Computed values

compound & space group & method & density of states within about 0.2 eV of the Fermi level [states/eV per atom] \\
\hline
Al5Cd2 & I4/mmm, no. 139 & PW91 & 0.368 \\